Crystal; Functional; Shortest Sc-Al distance (adsorbate Sc, surface Al) [Å]; Shortest bond between an Sc atom of the adsorbate and an Sc atom of the surface [Å]; Shortest Br-Sc distance (adsorbate Br, surface Sc) [Å]; r(Sc–Br) within the adsorbate [Å]
ScBr adsorbed on Al/Sc-terminated Al3Sc(111); rev-vdW-DF2; 2.73; 3.48; 2.85; 2.55